Simulation summary

Formula	System	Functional	Remark	Log10 of the forward rate constant in s⁻¹ (200 °C)	Log10 of the forward rate constant in s⁻¹ (300 °C)	Log10 of the forward rate constant in s⁻¹ (400 °C)	Log10 of the backward rate constant in s⁻¹ (300 °C, per site at unit coverages)	Log10 of the reaction probability per collision from the gas (300 °C, if the layer doesn't block it)
SiH3CH3* → SiH2CH3* + H* on the Si-terminated Mo3Si(110) surface with 3.7 N(CH3)2/nm² preadsorbed	1.35 nm² cell	harmonic transition-state theory on rev-vdW-DF2	this method missed its lab check on clean surfaces' barriers; the layer rearranges into a higher form than its reference, and a lower one may exist; the search may have missed a lower arrangement of the layer	9.2	10.0	10.5	9.7	0.0